Computed values

1. C8H9BrF3NO (P1, no. 1): r²SCAN+rVV10 first-neighbor distance r(H–N) 1.02 Å, first-neighbor distance r(C–H) 1.09 Å, first-neighbor distance r(C–O) 1.23 Å, nearest-neighbour spacing d(C–C) 1.33 Å, first-neighbor distance r(C–F) 1.33 Å, first-neighbor distance r(C–Br) 1.91 Å
2. barium tetragermanate-type BaSi4O9 (P321, no. 150): r2SCAN effective mass of electrons 0.68 m0